Computed values

We ran HSE06 on r2SCAN geometries on a Ga atom (bonded to 5 O; 3.78 Å from the defect) at an O vacancy (charge +2; the missing O was bonded to 2 In and 1 Zn; nearest metals Zn at 2.1 Å, In at 2.2 Å, In at 2.4 Å, Ga at 3.1 Å and Ga at 3.4 Å) in glassy InGaZnO4 (remark: such values missed their lab check; a learned potential made the glass) and found that its quadrupole coupling C_Q of ⁷¹Ga is 22.0 MHz.